crystal	system	theory	remark	intrinsic activation energy of the surface step, from the adsorbed reactant [eV]
elementary step PtCl* → Pt* + Cl* on the Si-terminated (011) facet of PtSi (indexed in the cell with b < a < c)	-	r2SCAN+rVV10//rev-vdW-DF2	the same calculation in rev-vdW-DF2 missed its lab check; an earlier saddle may be higher	0.45
the reaction Al(CH3)3* → Al(CH3)2* + CH3* on Mo(110) precovered with 7.1 CH3 per nm²	1.12 nm² cell	RPBE//rev-vdW-DF2	the layer rearranges into a higher form than its reference, and a lower one may exist; getting through the layer probably has a higher barrier; the reactant is unbound in this method, so this means little	1.94